{"compound": "Ir7 Ni2 Rh1", "space_group": "P3m1", "system": "uniaxial [0001] strain of +3%", "method": "r2SCAN", "remark": "doubtful", "energy relative to the unstrained structure [meV atom⁻¹]": 14.20}